DFT results

When IrCu₂Al₄ (space group #65) (external pressure of 1.5 GPa) is calculated with v2-sregTM, the theoretical energy band gap is 0.00 eV. When Ga₇AlTe₃Se₅ (space group #156) ((0001) biaxial strain, ε_∥ = +1.5%, ε_⊥ = 0) is calculated with MACE-MPA-0+D3(BJ) (machine-learned potential), the strain-induced change in total energy is 3.496 meV per atom and the ⟨σ_∥⟩ (tension positive) is 1.371 GPa. We ran DFT (r2SCAN) on Ru2CoAgAl6 (space group Amm2) (at 10 GPa) and found that its a-axis lattice constant is 4.315 Å, its lattice parameter b is 4.318 Å, its c-axis lattice parameter is 13.97 Å, its mass density is 6.771 g/cc, its mean nearest-neighbour distance is 2.504 Å and its shortest Ag nearest-neighbour distance is 2.534 Å. We ran DFT (r2SCAN) on 15R-zinc sulfide (space group #160) (uniaxially strained by +1.5% along [0001], zero transverse strain) and found that its CBM effective mass is 0.19 m₀. In the lab, unstrained ZnS (phase not stated) shows an electron mass of 0.28 m_e (300 K).